Simulation summary

[PBEsol+DMFT at 600 K] MnTiI4 [P2/m], double counting: following, kelvin: 600: magnetic-ion share of the DOS at whichever edge of that gap has the smaller share = 84 %
[r2SCAN+rVV10] La4C2Cl5 [Immm]: mass density = 4.67 g/cm3, formation energy with respect to competing phases = -34 meV atom⁻¹, cohesive energy = 5.57 eV/atom, density of states at the Fermi level = 0.19 per eV per atom
[PBE] PbSnS2 [R-3m]: calculated energy gap = 0.00 eV [experiment: PbSnS2 (Pnma): optical gap 1.05 eV]
[r2SCAN+U+rVV10] K2MnCl5 [P4/mmm]: enthalpy of formation = -1.77 eV/atom
[PBE] Li2BaTiSe4 [Fddd]: volume per atom = 27.2 Å^3/atom
[PBEsol+DMFT at 600 K with a fixed double counting, paramagnetic] L10 CoPt [P4/mmm], double counting: fixed, kelvin: 600: DMFT-calculated electronic gap of the paramagnet = 0.0 eV, DMFT mass enhancement 1/Z = 3.0, γ per formula unit (DMFT) = 41.9 mJ/(mol K²), maximum persistent local moment μ_loc (one Cartesian component, paramagnetic DMFT) = 1.4 μ_B, largest unscreened (instantaneous) local moment along one axis within DMFT = 1.84 μ_B [experiment: CoPt (phase not stated): band gap 0 eV (metallic, no gap)]
[PBEsol] Co3ZnH [P3m1]: mass density = 8.83 g/cm3, density of states at the Fermi level = 0.49 per eV per atom
[r2SCAN] Sc2AlGe2 [P4/mbm]: mass density = 4.79 g/cm3, formation energy with respect to competing phases = 12 meV atom⁻¹, cohesive energy = 4.61 eV/atom, density of states at the Fermi level = 0.36 per eV per atom